ZrInSn (space group #63) was studied in r2SCAN meta-GGA, where its atomic volume equals 22.7 Å³ per atom.

HgZnTe2 (space group #115) was studied in r2SCAN meta-GGA, where its atomic volume equals 31.8 Å³ per atom.